{"formula": "PtTe2", "sg": "P-3m1", "case": "neutral H interstitial defect, periodic cell with 27 atoms", "xc": "r2SCAN+rVV10", "average DOS within approximately ±0.4 eV of the Fermi level [states/eV per atom]": 0.353}
{"formula": "SiGe3O8", "sg": "C2", "xc": "GGA-PBEsol", "highest Γ-point phonon frequency of the simulation cell [cm⁻¹]": 1040, "mixing energy relative to SiO2 and GeO2 in the P43212 structure [meV atom⁻¹]": 7.071}
{"formula": "CrB-type NbB", "case": "(0 0 1) surface, slab thickness = 6.3 Å", "xc": "vdW-DF-C09", "remark": "doubtful: it includes the strain energy of another functional's geometry", "γ_surf [J m-2]": 3.86}
{"formula": "Pb4Sn4S4Te3Se", "sg": "R3m", "xc": "GGA-PBE", "V/N [Å^3/atom]": 30.0}
{"formula": "LaLuO3", "sg": "P21/m", "case": "(010) surface, 5.6 Å film", "xc": "GGA-PBE", "electron affinity [eV]": 1.44}
{"formula": "CsRbAu2Se2", "case": "thin (010)-oriented layer, film thickness ~11 Å, plane indexed on the ordered lattice, Ag replacing the outermost Rb atoms", "xc": "HSE06@PBE", "IP [eV]": 5.18}
{"formula": "CoNi", "sg": "P-6m2", "case": "(11-20) surface, slab thickness = 8.6 Å", "xc": "MEAM (force field)", "γ_surf [J m-2]": 1.99}
{"formula": "Na3AgLi4S4", "sg": "P-43m", "xc": "PBE+D3(BJ)", "Hill shear modulus [GPa]": 15.22, "modulus of elasticity (Hill average) [GPa]": 40.75, "highest Γ-point phonon frequency of the simulation cell [cm⁻¹]": 360.5, "mixing energy relative to NaLiS and AgLiS in the F-43m structure [meV atom⁻¹]": 5.234, "νH": 0.338, "polycrystalline longitudinal sound velocity [km s⁻¹]": 4.966}
{"formula": "γ-P3N5", "sg": "Imm2", "case": "(100) surface, 5.2 Å film", "xc": "LAK", "IP [eV]": 6.99}
{"formula": "Sb4Se3Te3", "sg": "Cm", "lab value": "Sb2Se1.5Te1.5 (alloy): optical gap = 0.09 eV (optical properties)", "xc": "HSE06+D3(BJ)", "theoretical band-gap energy [eV]": 0.20}
{"formula": "In6P2As3Sb", "sg": "Cm", "xc": "GGA-PBEsol", "formation energy from the elements [eV/atom]": -0.16}
{"formula": "WMo3S3Se5", "sg": "P3m1", "xc": "GGA-PBEsol", "theoretical largest energy gap near the Fermi level [eV]": 0.265, "theoretical E_gap (HOMO-LUMO) [eV]": 0.265}
{"formula": "Sc2PBr3", "sg": "P4/mmm", "case": "neutral Br self-interstitial, 24-site supercell, all Δμ = 0 relative to the elemental phases", "xc": "GGA-PBE", "E_form [eV]": 0.01}
{"formula": "Ta5NbN6", "sg": "Pmm2", "xc": "SCAN", "average DOS within approximately ±0.4 eV of the Fermi level [states/eV per atom]": 0.057}
{"formula": "RhCo2", "sg": "Immm", "case": "(0 0 1) surface, slab thickness = 3.8 Å", "xc": "GGA-PBEsol", "remark": "doubtful", "average DOS within approximately ±0.2 eV of the Fermi level [states/eV per atom]": 1.909, "spin polarisation near the Fermi level [%]": -60.42}
{"formula": "PtNiGe2", "sg": "Pmn21", "xc": "MACE-MPA-0 (machine-learned potential)", "formation energy from the elements [eV/atom]": -0.38}
{"formula": "AgCu2Sn2", "sg": "C2/m", "xc": "PET-OMAD-S (machine-learned potential)", "V/N [Å^3/atom]": 17.5}
{"formula": "Sn2Si3C4Ge", "sg": "P1", "xc": "GGA-PBE", "average nearest-neighbor distance around Sn (CN = 3) [Å]": 2.231}
{"formula": "TaSiC2", "sg": "P3m1", "case": "neutral C vacancy (site 6 of 6), periodic cell with 36 atoms", "xc": "GGA-PBEsol", "mean radial shift ⟨Δr⟩ of the defect's first neighbours (negative if inward) [Å]": -0.058, "maximum change in position of a host atom [Å]": 0.401}
{"formula": "YScInN3", "sg": "C2/m", "case": "(1 0 0) surface, slab thickness = 9.8 Å", "xc": "GGA-PBEsol", "theoretical smallest direct gap [eV]": 0.828}
{"formula": "CuAlAsBr", "sg": "I212121", "case": "Pb substituting for Al, under -1.6% of biaxial strain in the (001) plane (on the ordered crystal's own axes), 12.5% Pb", "xc": "revPBE+D3", "remark": "doubtful", "net μ_spin per cell [μB]": 0.106, "maximum local spin moment [μB]": 0.040}
{"formula": "Ti2O", "case": "thin (10-11)-oriented layer, film thickness ~11 Å", "xc": "DFT-LDA", "average DOS within approximately ±0.2 eV of the Fermi level [states/eV per atom]": 0.602}
{"formula": "MoAl12", "sg": "Im-3", "case": "(0 0 1) surface, slab thickness = 11.3 Å", "xc": "GGA-PBE", "work function φ [eV]": 4.06}
{"formula": "Ir3Al", "sg": "Pm-3m", "case": "neutral Al-on-Ir antisite, 32-atom cell", "xc": "LDA (VWN)", "average DOS within approximately ±0.4 eV of the Fermi level [states/eV per atom]": 0.931}
{"formula": "YSc4N5", "sg": "R-3m", "case": "C replacing N (site 3 of 3), doped with 6.67% carbon", "xc": "GGA-PBEsol", "remark": "doubtful", "net μ_spin per cell [μB]": 0.162, "maximum local spin moment [μB]": 0.032}
{"formula": "AlNO4", "sg": "I-4", "case": "(100) surface, 6.9 Å film", "xc": "PBE+D3", "γ_surf [J m-2]": -0.45}
{"formula": "GeSiO4", "sg": "Pc", "case": "(0 1 0) surface, slab thickness = 14.1 Å", "xc": "PBE0@PBE", "electron affinity [eV]": 4.13}
{"formula": "Ge3Si3P4As2", "sg": "Cm", "case": "2D slab, 1L", "xc": "r2SCAN+D3(BJ)", "remark": "doubtful: it includes the strain energy of another functional's geometry", "formation energy from the elements [eV/atom]": -0.02}
{"formula": "1T-SnSe2", "lab value": "band gap = 1.02 eV", "xc": "HSE03", "theoretical band-gap energy [eV]": 0.83}
{"formula": "2H-CuInO2", "sg": "P63/mmc", "case": "(11-20) surface, 8.3 Å film", "xc": "DFT-LDA", "IP [eV]": 4.94}
{"formula": "face-centered cubic Co", "case": "(1 1 1) surface, slab thickness = 10.2 Å", "xc": "revPBE", "average DOS within approximately ±0.2 eV of the Fermi level [states/eV per atom]": 1.096, "spin polarisation near the Fermi level [%]": -73.30, "maximum local spin moment [μB]": 1.856}
{"formula": "VPtNi", "sg": "C2/c", "case": "(001) surface, 8.5 Å film", "xc": "AM05", "theoretical band-gap energy [eV]": 0.00}